Simulation summary

HSE predicts that monoclinic Zn₂AlIn₃Si₂N₈ in C2 has an energy of mixing from ZnAl2SiN4 and ZnIn2SiN4 in the I-42m structure of 13.82 meV/atom.